Simulation summary

With DFT-r2SCAN, we obtain for Co2 Cr1 Zn2 in I4/mmm, No. 139 a mean Cr Bader volume of 10.0 Å^3, a mean Co Bader volume of 12.3 Å^3 and a mean Zn Bader volume of 12.6 Å^3. Calculations on Ag1 Br2 in C2/m, No. 12 with r2SCAN+rVV10 yield a mean Ag Bader volume of 18.3 Å^3 and a mean Br Bader volume of 31.7 Å^3. With r2SCAN+rVV10, we obtain for Ba2 Cl2 Se1 in P-3m1, No. 164 a mean Ba Bader volume of 27.6 Å^3, a mean Se Bader volume of 44.6 Å^3 and a mean Cl Bader volume of 32.6 Å^3. Calculations on C4 La2 Ni1 in Ibam, No. 72 with DFT-r2SCAN yield a mean La Bader volume of 20.7 Å^3, a mean Ni Bader volume of 12.3 Å^3 and a mean C Bader volume of 13.3 Å^3. With DFT-r2SCAN, we obtain for Mo1 Nb1 Ta2 in P4/mmm, No. 123 a mean Ta Bader volume of 17.1 Å^3, a mean Nb Bader volume of 17.1 Å^3 and a mean Mo Bader volume of 18.0 Å^3. Calculations on Ba1 O1 Se1 Zn1 in P3m1, No. 156 with DFT-r2SCAN yield a mean Ba Bader volume of 26.6 Å^3, a mean Zn Bader volume of 14.3 Å^3, a mean O Bader volume of 16.7 Å^3 and a mean Se Bader volume of 34.3 Å^3. Calculations on Au2 Sb1 Sr2 in C2/m, No. 12 with r2SCAN+rVV10 yield a mean Sr Bader volume of 20.3 Å^3, a mean Au Bader volume of 34.0 Å^3 and a mean Sb Bader volume of 35.1 Å^3. With r2SCAN+rVV10, we obtain for Sb2 Si1 Te4 in R-3m, No. 166 a mean Sb Bader volume of 25.7 Å^3, a mean Si Bader volume of 18.7 Å^3 and a mean Te Bader volume of 35.5 Å^3. Calculations on Ti10Sn3Sb3 in P-62m with DFT-r2SCAN yield a mean Ti Bader volume of 13.3 Å^3, a mean Sn Bader volume of 27.9 Å^3 and a mean Sb Bader volume of 28.6 Å^3. With r2SCAN+rVV10, we obtain for K1 S4 Sb1 Sr1 in P2_1/m, No. 11 a mean K Bader volume of 21.7 Å^3, a mean Sr Bader volume of 19.3 Å^3, a mean Sb Bader volume of 18.0 Å^3 and a mean S Bader volume of 35.0 Å^3. With DFT-r2SCAN, we obtain for Al4 Au4 Pd5 in I4/m, No. 87 a mean Pd Bader volume of 18.3 Å^3, a mean Au Bader volume of 20.8 Å^3 and a mean Al Bader volume of 6.0 Å^3. With r2SCAN+rVV10, we obtain for Br1 H2 Tm1 in R-3m, No. 166 a mean Tm Bader volume of 13.4 Å^3, a mean H Bader volume of 7.2 Å^3 and a mean Br Bader volume of 31.2 Å^3. Calculations on C16H16N4O in P-1, No. 2 with r2SCAN+rVV10 yield a mean C Bader volume of 10.2 Å^3, a mean H Bader volume of 6.1 Å^3, a mean O Bader volume of 16.6 Å^3 and a mean N Bader volume of 12.9 Å^3. With DFT-r2SCAN, we obtain for B2 Ga1 Lu1 O6 in R-3, No. 148 a mean Lu Bader volume of 11.8 Å^3, a mean Ga Bader volume of 6.9 Å^3, a mean B Bader volume of 1.5 Å^3 and a mean O Bader volume of 12.8 Å^3. With DFT-r2SCAN, we obtain for cubic MgO2 a mean Mg Bader volume of 4.6 Å^3 and a mean O Bader volume of 11.8 Å^3. Calculations on Al1 Ni1 Y1 in P-62m, No. 189 with DFT-r2SCAN yield a mean Y Bader volume of 15.4 Å^3, a mean Ni Bader volume of 23.6 Å^3 and a mean Al Bader volume of 15.1 Å^3.